Simulation summary

Within HSE06@PBE, YAlBN₃ (space group No. 156) is found to have a calculated band gap of 2.79 eV.
Within mBJ, Tl2SiF6 (space group Fm-3m) (-3% biaxial strain in the (111) plane) is found to have a calculated band gap of 6.42 eV.
Within PBEsol, NbRu₂ (space group No. 227) is found to have a calculated band gap of 0.00 eV.
Within PBE, Ca₂ZrSnO₆ (space group No. 123) is found to have a calculated band gap of 2.65 eV.
CrWN₂ (space group No. 166) was studied in HSE06 (remark: not the ground state), where its calculated band gap equals 0.00 eV.
AlBN₂ (space group No. 115) was studied in PBE, where its calculated band gap equals 3.06 eV.
Within PBE, Ta₂TiC₃ (space group No. 12) is found to have a calculated band gap of 0.00 eV.
In the lab, NbN (δ, cubic, Fm-3m) shows a band gap of 0 eV (a metal, no gap). Within PBE, ε-niobium(III) nitride (initial space group P63/mmc, form 1) is found to have a calculated band gap of 0.00 eV.